Simulation summary

When Sr2GeTe4 (space group P2_1/m) is calculated with r2SCAN+rVV10, the Te 5p-band center vs. VBM (occupied states) is -2.10 eV.